Computed values

| crystal | space group | method | spin splitting ΔEVB [meV] | valence-band spin-splitting strength αv [eV Å] | SOC-induced conduction-band spin splitting [meV] | coefficient α of the linear-in-k spin splitting in the conduction band [eV Å] |
|---|---|---|---|---|---|---|
| ZnGe2Cl6 | C2/c | r2SCAN+SOC | 0.00 | 0.00 | 0.00 | 0.00 |